## 1T-HfSe2 [P-3m1]
LDA results
remark: without LO-TO splitting
highest optical phonon frequency at Γ: 220 cm-1

## MnO$_{4}$Tl$_{4}$ [P-1]
PBE+U results
total magnetic moment per atom: 0.0 μB/atom

## HfO$_{6}$Sc$_{2}$Sr [Imm2], at 16 GPa
PBEsol results
distance from Sc to its farthest first-shell neighbor: 2.146 Å
ΔV/V$_{0}$: -8.647 %

## Cr$_{4}$Si$_{4}$Tl$_{13}$ [Imm2]
PBE results
V/N: 25 Å^3/atom

## CuGaOSe [P3m1], on the lattice of CuGaOTe
SCAN results
remark: doubtful
avg. Fermi velocity v$_{F}$: 3.269 10⁵ m/s

## CdI2-type HfS$_{2}$, -2% uniaxial strain along [1-100]
MACE-MPA-0+D3(BJ) (machine-learned potential) results
strain-induced change in total energy: 3.939 meV per atom
uniaxial normal stress (compression negative): -2.914 GPa

## NbO$_{10}$TaV$_{2}$ [P4], +1.12% shear strain between [100] and [001]
PBEsol results
remark: doubtful
CBM effective mass: 0.94 m_e

## BCFeZr [P4mm]
MACE-MPA-0 (machine-learned potential) results
Voigt–Reuss–Hill shear modulus: 50.83 GPa
Hill-averaged Young's modulus: 140.2 GPa
elastic stiffness constant C$_{11}$: 316.3 GPa
elastic stiffness constant C$_{12}$: 159.9 GPa
elastic stiffness constant C$_{13}$: 115.2 GPa
elastic stiffness constant C$_{33}$: 331.5 GPa